Simulation summary

CsMoO$_{3}$(IO$_{3}$) (Pna2$_{1}$, orthorhombic) by r²SCAN shifted to the HSE06 gap → photon energy at which the direct absorption coefficient reaches 1 μm⁻¹ 3.92 eV, calculated offset of the absorption onset above the band gap 0.13 eV, photon energy at which the direct absorption coefficient reaches 10 μm⁻¹ 4.42 eV, α$_{dir}$(589 nm) 0.00 per μm, ideal solar conversion efficiency of a 0.5 micron thick PV cell without phonon-assisted absorption 0.1 %
VSbO5 (C2/c) by r²SCAN shifted to the HSE06 gap → photon energy at which the direct absorption coefficient reaches 1 μm⁻¹ 4.14 eV, calculated offset of the absorption onset above the band gap 0.66 eV, photon energy at which the direct absorption coefficient reaches 10 μm⁻¹ 4.56 eV, α$_{dir}$(589 nm) 0.00 per μm, ideal solar conversion efficiency of a 0.5 micron thick PV cell without phonon-assisted absorption 0.1 %